Q: What does PET-MAD-S 1.6 (machine-learned potential) give for As1 Au1 Cu2 Te4 in P$\bar{4}$2m, tetragonal (remark: without LO-TO splitting)?
A: The highest Γ-point phonon frequency is 186 cm^-1.

Q: What does DFT-PBEsol give for Cd1 F4 Sr1 in P4/nmm, tetragonal (remark: without LO-TO splitting)?
A: The highest Γ-point phonon frequency is 386 cm^-1.